When the (Au(Si)–Cr(i)) defect complex in diamond cubic Si (Fd-3m, No. 227) (charge +1, spin 1, about C3v symmetry, nucleus: Si with 4 Si at 2.35 to 2.36 Å, 8.21 Å from the atom with the most spin, mean of 3 alike) is calculated with r²SCAN on HSE06 geometries (remark: may be spin-contaminated; the isotropic part lacks core polarization), the ²⁹Si Fermi contact term is 7.60 MHz and the silicon-29 dipolar hyperfine coupling constant (A∥ − A_iso)/2 is 2.07 MHz.
When the complex formed by a vanadium-for-silicon substitution and an interstitial fluorine atom in 4H-SiC (P63mc, No. 186) (4H polytype, charge -2, spin 1, on the hexagonal site of Si, about Cs symmetry, nucleus: Si with 1 F at 1.86 Å and 4 C at 1.88 to 1.95 Å, 3.08 Å from the atom with the most spin, mean of 2 alike) is calculated with PBEsol on HSE06 geometries (remark: the isotropic part lacks core polarization), the ²⁹Si Fermi contact term is -22.3 MHz and the silicon-29 dipolar hyperfine coupling constant (A∥ − A_iso)/2 is -1.14 MHz.